First-principles data

crystal; case; theory; remark; stable charge with the Fermi level at the VBM of β-Ga2O3 [e]; stable charge with the Fermi level at the CBM of β-Ga2O3 [e]
O vacancy with added H near the interface of amorphous Al2O3 on β-Ga2O3(-201); 1.1 Å into the β-Ga2O3 from interface 1; HSE06; "one site in one model; shallow levels aren't counted; the passivant doesn't stay bonded at the defect; its depth differs with its charge"; 3; 1